R-3m Ge4As2Te7(0001) on R-3m Bi2Se3(0001) | r2SCAN+rVV10 with HSE06 band edges | valence offset (film less substrate) 1.16 eV
monolayer CdCl2 stacked on monolayer MgPSe3 | r2SCAN+rVV10 with HSE06 band edges | electron barrier from the lower sheet into the upper -0.0125 eV
monolayer LaOCl stacked on monolayer ZrNBr | HSE06 with r2SCAN's spin-orbit shift | calculated lower sheet's gap 2.58 eV | calculated upper sheet's gap 5.90 eV
P42/nmc ZrO2(101)/P63/mmc MoTe2(0001) interface | r2SCAN+rVV10 with HSE06 band edges | valence offset (film less substrate) -2.77 eV | conduction offset (film less substrate) 1.71 eV
Pnma LaYO3(001)/Fm-3m GeTe(100) interface, fit 3 | r2SCAN+rVV10 with HSE06 band edges | valence offset (film less substrate) -3.32 eV | conduction offset (film less substrate) 2.76 eV
Fm-3m NbN(100)/Fm-3m Ar(111) interface | r2SCAN+rVV10 | shortest distance across 3.33 Å | interface dipole 0.521 eV
Fm-3m Cu(111) on Pnma ThSe2(001) | r2SCAN+rVV10 (remark: this method failed a lab check: work of separation) | work of separation 1.48 J/m²
R-3m LiPb(10-11)/P63/mmc Ti2AlN(0001) interface | r2SCAN+rVV10 | work of separation 2.88 J/m² | shortest distance across 2.82 Å | contact potential -0.782 eV
ordered Mg0.2Zn0.8Se in I-4 | derived from HSE06 and from an estimate of the branch point (r2SCAN) | shifted height of the branch point above the conduction-band bottom -0.946 eV
Ni(001)–TiO2(100) (rutile structure) interface | r2SCAN+rVV10 (remark: this method failed a lab check: a work of adhesion's change between two substrates) | work of separation 1.48 J/m² | work of adhesion (at most twice the metal's surface energy) 1.48 J/m² | contact angle 119 degrees; vs expt.: Ni on TiO2: work of adhesion 1.76 J/m² (liquid metal, sessile drop)
WSe2 on PtSTe | r2SCAN+rVV10 with HSE06 band edges (remark: this method failed a lab check: barrier for holes) | hole barrier from the lower sheet into the upper 0.252 eV
Tl/InAlP2(110) Schottky junction | r²SCAN | interface energy 0.703 J/m²